Calculated properties

Formula & Method & Result \\
\hline
film of Ti3Se4(10-10) on TiSi(001) & r²SCAN+rVV10 & interfacial work of separation 1.70 J/m2; shortest film–substrate distance 2.52 Å; Φ(Ti3Se4) − Φ(TiSi) -0.39 eV \\
film of CaZn2P2(0001) on WS2(0001) & r²SCAN+rVV10 & interfacial work of separation 0.36 J/m2; shortest film–substrate distance 3.00 Å; interfacial dipole energy 0.24 eV \\
film of LaNbO4(010) on SiGe(110) & r²SCAN+rVV10 & interfacial work of separation 0.81 J/m2; shortest film–substrate distance 1.74 Å; interfacial dipole energy -1.65 eV \\
P63/mmc SrCuAs(0001) on R-3m Sb2Te2Se(0001) & r²SCAN+rVV10 & interfacial work of separation 0.85 J/m2; shortest film–substrate distance 3.38 Å; interfacial dipole energy -1.85 eV \\